formula	space group	system	method	result
InAl2NP2	I-4m2	-	DFT-PBE	theoretical density 3.732 g/cc; average nearest-neighbor distance ⟨d_NN⟩ 2.220 Å; lattice parameter along the a axis 3.762 Å; lattice constant c 15.39 Å; mean distance d_avg of the 4 nearest atoms from the P site 2.418 Å
MnFe2	P-3m1	-3% biaxial strain in the (0001) plane	PET-OMat-S (machine-learned potential)	cell volume per atom 10.7 Å³ per atom